Simulation summary

Compound, Symmetry, Case, Method, Remark, e²qQ/h for ²⁵Mg [MHz], net unpaired spin inside the atomic Voronoi polyhedron [electrons]
MgO, Fm-3m, "interstitial H next to interstitial H, charge -1, spin 1/2, about D2h symmetry, nucleus: Mg with 6 O at 2.05 to 2.12 Å, 3.88 Å from the atom with the most spin, mean of 4 alike", r2SCAN on HSE06 geometries, this charge is never the stable one, -1.94, 0.002